With r²SCAN+rVV10, we obtain for 2H-WS2 (P63/mmc) with I on 6.25% of the S sites (2.3×10²¹ cm⁻³) (bulk layered crystal, periodic array of neutral dopants, at the undoped r2SCAN+rVV10 lattice) (remark: not checked against measurements; rough, as the carriers share unlike valleys) an average relative change in lattice parameter for an unconstrained cell of 1.252 %, a c-axis lattice strain upon cell relaxation of 2.985 %, an eigenstrain perpendicular to the c axis of 0.385 %, a linear lattice strain per unit dopant concentration of 5.45 Å3 and a calculated ΔEg from dopant-induced strain only of 0.151 eV.
With r2SCAN, we obtain for F-43m AlSb containing 2.7×10²⁰ cm⁻³ of Si_Sb defects (1.56% of Sb sites) (neutral dopants in a periodic supercell, undoped r2SCAN+rVV10 lattice parameters) (remark: not checked against measurements) an average relative change in lattice parameter for an unconstrained cell of -0.126 %, a linear lattice strain per unit dopant concentration of -4.69 Å3 and a calculated ΔEg from dopant-induced strain only of -0.005 eV.